{"compound": "In6GaAs7", "space_group": "R3", "system": "same cell size and shape as In6GaP7", "method": "DFT-r2SCAN", "mean nearest-neighbor separation [Å]": 2.489, "mean bond length between the As site and its 4 nearest neighbours [Å]": 2.529}
{"compound": "Fe2Ni9Sn", "space_group": "P4/mmm", "method": "DFT-PBEsol", "lowest zone-center optical phonon frequency (negative if imaginary) [cm^-1]": 102.3}
{"compound": "Zr2S3Se", "space_group": "Fmm2", "method": "GFN1-xTB (tight binding)", "remark": "without LO-TO splitting", "highest phonon wavenumber at q = 0 (without LO–TO splitting) [cm^-1]": 358}
{"compound": "Cu3IrIn8", "space_group": "Pm-3m", "system": "1.5 GPa", "method": "DFT-HSE06", "remark": "doubtful", "density of states within about 0.4 eV of the Fermi energy [states/eV per atom]": 0.353}
{"compound": "Ba2AgGa2O6", "space_group": "C2/m", "method": "DFT-r2SCAN", "ρ_calc [g/cc]": 5.254, "mean nearest-neighbor separation [Å]": 2.008, "lattice parameter a [Å]": 12.00, "lattice parameter b [Å]": 5.808, "c [Å]": 6.072, "conventional unit cell angle β [°]": 112.6}
{"compound": "ZrTe2O6", "space_group": "P-3m1", "method": "r²SCAN+D3(BJ)", "cell volume per atom [Å³ per atom]": 16.9}
{"compound": "InB4N2P3", "space_group": "R3m", "method": "DFT-r2SCAN", "density of states within about 0.2 eV of the Fermi energy [states/eV per atom]": 0.113}
{"compound": "CaAgBi", "space_group": "P6_3mc", "system": "4 GPa", "method": "r²SCANh", "remark": "doubtful", "theoretical E_g (direct) [eV]": 0.527}